| Compound | System | Functional | Remark | Onset of the O K-edge absorption (where the cross-section reaches 0.25 Mb) [eV] | Centroid of the O K-edge absorption (over 528 to 548 eV) [eV] | Peak energy of the O K-edge absorption (1st of 3 peaks) [eV] | Peak energy of the O K-edge absorption (2nd of 3 peaks) [eV] | Peak energy of the O K-edge absorption (3rd of 3 peaks) [eV] |
|---|---|---|---|---|---|---|---|---|
| low-density non-crystalline InGaZnO4 (mass density 4.75 g/cm³) | O atom (neighbours Zn at 1.87 Å (which has 4 O), Zn at 1.99 Å (4 O), Zn at 2.06 Å (5 O), In at 2.24 Å (5 O)), sample 3, generated by quenching, no defect introduced, smeared by 1 eV, energy axis anchored to the peak position measured for ZnO | r2SCAN with a full core hole | such values missed their lab check; a learned potential made the glass | 531.55 | 538.77 | 533.9 | 538.0 | 542.5 |